Computed values

compound & symmetry & theory & formation energy from the elements [eV atom⁻¹] \\
\hline
ordered Li$_{4}$Si$_{0.5}$Ge$_{0.5}$O$_{4}$ & Amm2, No. 38 & SevenNet-0+D3(BJ) (machine-learned potential) & -2.30 \\